DFT results

formula & space group & case & functional & remark & result \\
\hline
ordered SnGe$_{1.5}$Si$_{0.5}$N$_4$ & #160 & neutral V$_\text{Sn}$ center (4-fold site), 28-atom simulation cell & r2SCAN & - & total spin magnetic moment of the cell 4 Bohr magnetons; largest on-site spin moment 0.688 Bohr magnetons \\
ordered Hf$_{0.5}$Ti$_{0.5}$Ni & #11 & (0 1 0) surface, 9.9-Å-thick slab & HISS & - & density of states N(E) averaged over approximately E$_F$ ± 0.2 eV 0.512 states/eV per atom \\
VGe$_2$ (vanadium digermanide) & #180 & (11-20) surface, 8.7-Å-thick slab & BEEF-vdW & doubtful & density of states N(E) averaged over approximately E$_F$ ± 0.2 eV 0.469 states/eV per atom \\
Nb$_2$FeB$_2$ & #127 & Ni$_\text{Fe}$ center, 1 in every 6 substituted & PBEsol & - & length of lattice vector a 5.828 Å; c lattice constant 3.265 Å; mean distance between the dopant and its 4 nearest neighbours 2.377 Å; ΔV$_{atom}$/V$_{atom}$ 0.013 % \\
BaSr$_2$RhO$_5$ & #71 & (0 1 0) surface, 5.9-Å-thick slab & r2SCAN & - & net magnetic moment μ 0.11 μB/atom \\
Ca$_2$Co$_5$Ge$_4$ & #12 & - & PBEsol+DMFT & - & largest long-lived d-shell local moment in the paramagnetic state 0.484 Bohr magnetons; largest instantaneous d-shell magnetic moment 1.467 Bohr magnetons; quasi-particle mass in units of the bare band mass 1.524 \\
LaCrAs2 & R-3m & - & HSE06 & - & net magnetic moment μ 0.74 μB/atom \\
Ca$_2$RhZn$_3$ & #166 & - & r2SCAN-L & - & density of states N(E) averaged over approximately E$_F$ ± 0.4 eV 0.591 states/eV per atom \\
Hf2TiS5Se & Cm & sheet, 2 layers & HSE06+D3 & - & calculated band gap E$_g$ 1.27 eV \\
Ta$_4$W$_5$ & #139 & Nb$_\text{W}$ center (next to 8 W), 1 in every 15 substituted & HSE06 & - & density of states N(E) averaged over approximately E$_F$ ± 0.4 eV 0.627 states/eV per atom \\
KTlCl$_2$ & #166 & neutral V$_\text{Tl}$ center, 28 atoms per supercell, pure elements as reference & SevenNet-0 (machine-learned potential) & - & E$_{form}$ 1.27 eV \\
MgSc$_4$Al$_5$ & #123 & (1 0 1) surface, 12.5-Å-thick slab & PBEsol & - & E$_{surf}$ 1.51 J/m^2 \\